Calculated properties

* CdHg3S2TeSe (Imm2), Imm2 order with 100% unlike pairs: WC (remark: doubtful: it includes the strain energy of another functional's geometry) configurational energy (Amm2 ordering taken as zero) -5.077 meV/atom
* TaY3O7 (Cmcm, orthorhombic): HSE06 lattice parameter a 7.395 Å, b 10.47 Å, lattice parameter c 7.452 Å, calculated density 6.446 g cm⁻³, mean nearest-neighbour (NN) spacing 2.086 Å, distance from oxygen to the closest atom in its first coordination shell 1.968 Å
* PbMgSSe (R3m, rhombohedral), -2.4% [0001] uniaxial strain: HSE06@PBE theoretical minimum direct band gap 1.522 eV
* NbBaAs2 (R-3m, rhombohedral): HISS N(E) within ~0.2 eV of EF 0.532 states/eV per atom, average Fermi velocity 4.430 10⁵ m/s